DFT results

At the MVS level, the (101) face of tetragonal TiHg in P4/mmm (thickness t = 14.4 Å) shows a mean density of states in a window of roughly ±0.2 eV centred on EF of 0.708 states/eV per atom, a near-EF spin polarization of 14.45 % and a maximum spin magnetic moment on a single atom of 1.077 μ_B.
According to EV93, the (001) face of monoclinic Fe2Co3Pt4 in C2/m (thickness t = 7.5 Å) has a mean density of states in a window of roughly ±0.2 eV centred on EF of 0.905 states/eV per atom, a near-EF spin polarization of -58.94 % and a maximum spin magnetic moment on a single atom of 2.990 μ_B.
At the optB86b-vdW level, the (001) surface of Mg5YAg6 in P2/m (21.3 Å film) shows a mean density of states in a window of roughly ±0.2 eV centred on EF of 0.397 states/eV per atom.
According to DFT (LDA), the (10-10) face of trigonal AgAl5 in P-3m1 (thickness t = 12.4 Å) has a mean density of states in a window of roughly ±0.2 eV centred on EF of 0.387 states/eV per atom.
At the DFT-r2SCAN level, the (001) face of cubic SrPtGe in P213 (thickness t = 9.9 Å) shows a mean density of states in a window of roughly ±0.2 eV centred on EF of 0.467 states/eV per atom.
At the DFT-r2SCAN level, a film, in (101) orientation, of TaRu5Si4 (approximately 9 Å thick, indexed in the ordered unit cell, with Ir on the outermost Ru sites) shows a mean density of states in a window of roughly ±0.2 eV centred on EF of 0.315 states/eV per atom.
At the DFT-HSE06 level, the (100) surface of Ag5Cu3 in I4mm (3.9 Å film) (remark: doubtful) shows a mean density of states in a window of roughly ±0.2 eV centred on EF of 0.223 states/eV per atom.
According to DFT-HSE06, tetragonal HfTa2Ge2 in P4/mbm has a mean density of states in a window of roughly ±0.2 eV centred on EF of 0.176 states/eV per atom.
According to PBEsol+SOC, the (0001) face of trigonal U2N3 in P-3m1 (thickness t = 11.3 Å) has a mean density of states in a window of roughly ±0.2 eV centred on EF of 1.301 states/eV per atom, a maximum spin magnetic moment on a single atom of 1.288 μ_B and a highest atom-resolved orbital moment mL in absolute value of 1.304 μ_B.
According to vdW-DF3-opt2, tetragonal Y4CS3 in I4/mmm has a mean density of states in a window of roughly ±0.2 eV centred on EF of 0.311 states/eV per atom.
At the DFT (LDA) level, the (001) face of tetragonal AuAl in P4/nmm (thickness t = 5.3 Å) (remark: doubtful) shows a mean density of states in a window of roughly ±0.2 eV centred on EF of 0.294 states/eV per atom.
At the DFT-PBEsol level, the (001) face of rock salt TmS (thickness t = 5.5 Å) (remark: doubtful: the average over energy may be far from the value at the Fermi level itself, and can even change the other way) shows a mean density of states in a window of roughly ±0.2 eV centred on EF of 4.704 states/eV per atom.
At the DFT-r2SCAN level, the (10-10) face of rhombohedral CaPd4Ga2Al in R-3m (thickness t = 3.7 Å) (remark: doubtful) shows a mean density of states in a window of roughly ±0.2 eV centred on EF of 0.358 states/eV per atom.
According to DFT (LDA), a nanosheet of tetragonal Ti3Te2 in I4/mmm (1-layer slab) has a mean density of states in a window of roughly ±0.2 eV centred on EF of 0.879 states/eV per atom.
According to DFT-r2SCAN, the (110) face of tetragonal VNi in P4/mmm (thickness t = 5.3 Å) has a mean density of states in a window of roughly ±0.2 eV centred on EF of 1.040 states/eV per atom.
At the r2SCAN+D3(BJ)-ATM level, the (11-20) face of rhombohedral Ti3InS6 in R-3 (thickness t = 11.6 Å) shows a mean density of states in a window of roughly ±0.2 eV centred on EF of 0.383 states/eV per atom.
At the BEEF-vdW level, rhombohedral MgSc4PtCu2 in R-3m shows a mean density of states in a window of roughly ±0.2 eV centred on EF of 0.820 states/eV per atom.
According to r2SCAN+SOC, tetragonal MgZr2Pt in P4mm has a mean density of states in a window of roughly ±0.2 eV centred on EF of 0.477 states/eV per atom and an average vF of 4.987 10⁵ m/s.
At the DFT-HSE06 level, the (110) face of cubic TiW2Mn in F-43m (thickness t = 4.3 Å) shows a mean density of states in a window of roughly ±0.2 eV centred on EF of 0.512 states/eV per atom.
At the DFT-r2SCAN level, monoclinic CrRu2 in C2/m shows a mean density of states in a window of roughly ±0.2 eV centred on EF of 0.954 states/eV per atom.
At the DFT-HSE06 level, the (100) face of orthorhombic IrIn2O6 in Pnnm (thickness t = 10.0 Å) shows a mean density of states in a window of roughly ±0.2 eV centred on EF of 0.212 states/eV per atom.
According to DFT-PBEsol, the (110) face of cubic CuZnBi in F-43m (thickness t = 10.9 Å) has a mean density of states in a window of roughly ±0.2 eV centred on EF of 0.387 states/eV per atom.
According to DFT-HSE06, the (10-10) face of hexagonal BaPt2In in P63/mmc (thickness t = 4.0 Å) (remark: doubtful) has a mean density of states in a window of roughly ±0.2 eV centred on EF of 0.629 states/eV per atom.
According to optPBE-vdW, V5W4Cr in P4/mmm has a mean density of states in a window of roughly ±0.2 eV centred on EF of 0.858 states/eV per atom.